Computed values

Task: estimate the r2SCAN shifted to the HSE06 gap + SOC result for TaBi$_{3}$O$_{7}$ (C222$_{1}$, orthorhombic).
Answer: n$_{a}$(589 nm) 2.61, refractive index at 589 nm for light polarized along b 2.63 and index of refraction along c at a wavelength of 589 nm 2.57

Q: What does DFT-HSE06 give for AgSnGeS4 (Imma)?
A: The calculated E$_{g}$ (with SOC) is 0.00 eV.

Task: estimate the r2SCAN+rVV10 result for Ba$_{4}$AsP$_{2}$ (I$\bar{4}$2d, tetragonal).
Answer: logarithmic volume derivative of the magnetic moment 0.53 and bulk modulus 36.3 GPa

Q: What does DFT-r2SCAN give for ordered Ba$_{0.5}$Ca$_{0.5}$MgGe (P$\bar{3}$m1, trigonal)?
A: The shear modulus is 31.3 GPa, the modulus of elasticity is 75.4 GPa, the Poisson's ratio is 0.20, the crystallographic density D$_{x}$ is 3.88 g/cm^3, the bulk modulus is 41.1 GPa and the universal anisotropy index (5G_V/G$_{R}$ + K$_{V}$/K$_{R}$ − 6) is 0.34.

Task: estimate the DFT-r2SCAN result for AgHf$_{2}$Sc$_{2}$ (I4/mmm, tetragonal).
Answer: compression modulus 83 GPa

Task: estimate the DFT-r2SCAN result for Fe$_{4}$CaRbAs$_{4}$ (P4/mmm, tetragonal).
Answer: second-order elastic constant C$_{11}$ 94.0 GPa, second-order elastic constant C$_{12}$ 31.2 GPa, second-order elastic constant C$_{13}$ 30.4 GPa, second-order elastic constant C$_{33}$ 61.5 GPa, second-order elastic constant C$_{44}$ 17.7 GPa and second-order elastic constant C$_{66}$ 36.6 GPa

Task: estimate the DFT-r2SCAN result for ZnAu$_{8}$Ag$_{2}$ (C2/m, monoclinic).
Answer: maximum ρλ over the transport axes 12.2 ×10⁻¹⁶ Ω m²

Task: estimate the DFT-r2SCAN result for Ga$_{4}$Ir$_{2}$RhSr (R$\bar{3}$m, rhombohedral) (remark: metallic, and in good metals electrons carry most of the heat).
Answer: bulk-to-shear modulus ratio 1.92, longitudinal sound velocity 4.25 km s⁻¹, v$_{t}$ 2.36 km s⁻¹, average elastic wave velocity v$_{m}$ 2.63 km s⁻¹, T$_{Debye}$ 300 K and minimum lattice thermal conductivity 0.73 W m-1 K-1

Q: What does DFT-r2SCAN give for AlAu$_{2}$Sc$_{2}$ (P4/mbm, tetragonal)?
A: The reflectivity at 450 nm is 54 %, the reflectivity at 550 nm is 53 %, the reflectivity at 633 nm is 57 % and the reflectivity at 650 nm is 59 %.

Q: What does r2SCAN+rVV10 shifted to the HSE06 gap give for C$_{28}$H$_{34}$N$_{8}$O$_{8}$S$_{2}$ (P$\bar{1}$, triclinic)?
A: The refractive index extrapolated to infinite wavelength is 1.75, the electronic part of the relative permittivity (ε$_{el}$) is 3.05, the refractive index at a wavelength of 589 nm is 1.80, the zero-frequency electronic birefringence Δn(0) is 0.339, the optical anisotropy Δn (589 nm) is 0.428 and the Abbe no. is 15.

Task: estimate the DFT-r2SCAN result for olivine Fe$_{2}$GeS$_{4}$.
Answer: volume per atom 19 A^3/atom

Q: What does r2SCAN+rVV10 give for La$_{8}$P$_{3}$NTe$_{4}$ (R$\bar{3}$m, rhombohedral)?
A: The average QTAIM charge of La is 1.59 e, the average QTAIM charge of P is -1.87 e, the average QTAIM charge of N is -1.88 e and the average QTAIM charge of Te is -1.31 e.